Simulation summary

PBEsol on HSE06 geometries predicts that Nb substituting for Ga in gallium nitride (charge +1, spin 1/2, about C1 symmetry, nucleus: Ga with 4 N at 1.93 to 1.97 Å, 3.18 Å from the atom with the most spin) has an e²qQ/h for ⁶⁹Ga of 13.3 MHz and an atomic spin population (Voronoi partitioning) of 0.012 electrons.